Calculated properties

1. Zn$_{5}$CdSSe$_{5}$ (Pm, #6): MACE-MPA-0+D3(BJ) (machine-learned potential) softest optical mode frequency at q = 0 (negative if unstable) 37.64 cm-1
2. Nb$_{5}$TaN$_{6}$ (P$\bar{6}$m2, #187): BLYP N(E) within ~0.4 eV of E$_{F}$ 0.219 states/eV per atom
3. AgGeNS (C2/c): HLE17 (remark: doubtful) hole effective mass (harmonic mean over directions) 2.899 m_0
4. Ti2Pt2GeSi (R3m), -2% biaxial strain in the (0001) plane: PBEsol (remark: without LO-TO splitting) maximum zone-center phonon frequency (no LO-TO splitting) 333 cm-1
5. YVO4 (I41/amd), +1.5% uniaxial strain along [001], other dimensions held: HSEsol calculated band-gap energy 4.32 eV; vs expt.: unstrained YVO4 (I41/amd): band gap 3.8 eV
6. PtSi$_{2}$ (Fm$\bar{3}$m, #225): vdW-DF2 cell volume per atom 18.0 Å^3/atom
7. CrTi$_{4}$C$_{4}$ (I4/m, #87): optB88-vdW (remark: doubtful: it includes the strain energy of another functional's geometry) heat of formation -0.76 eV atom⁻¹
8. Zr$_{3}$S$_{3}$SeTe$_{2}$ (Cm, #8), (001)-plane biaxial strain: +3%, cell clamped out of plane: HSE06+D3(BJ) calculated band-gap energy 0.79 eV
9. GaNiZnBa (R3m, #160): LDA calculated band-gap energy 0.00 eV
10. AlB3N4 (Cm): r2SCAN+rVV10 lattice constant a 5.798 Å, lattice parameter b 2.594 Å, lattice parameter c 9.132 Å, mass density 2.836 g/cm^3, mean nearest-neighbour (NN) spacing 1.512 Å, β (conventional cell) 100.1 °
11. Mg2SnO4 (Pbam), on the lattice of Cd2SnO4: MGGAC calculated band-gap energy 3.18 eV
12. Al$_{2}$Co$_{5}$La (I4/mmm, #139): LDA (remark: doubtful: it includes the strain energy of another functional's geometry) heat of formation -0.10 eV atom⁻¹
13. HgAg$_{2}$SiSSe$_{3}$ (Cm, #8): HSE06 lattice constant a 8.143 Å, lattice parameter b 8.208 Å, lattice parameter c 7.236 Å, mass density 5.899 g/cm^3, mean nearest-neighbour (NN) spacing 2.359 Å, β (conventional cell) 123.8 °
14. Ir$_{7}$W (Fm$\bar{3}$m, #225): SevenNet-0 (machine-learned potential) softest optical mode frequency at q = 0 (negative if unstable) -49.58 cm-1
15. GaZnCsF$_{6}$ (P312, #149), with the lattice vectors of CsZnAlF$_{6}$: r2SCAN softest optical mode frequency at q = 0 (negative if unstable) 61.58 cm-1, mean high-frequency relative permittivity 2.054, orientationally averaged refractive index in the long-wavelength limit 1.433, extraordinary minus ordinary refractive index -0.014
16. Al$_{4}$CuMo (I4/mmm, #139): PET-MAD-S 1.6 (machine-learned potential) K$_{0}$ 93 GPa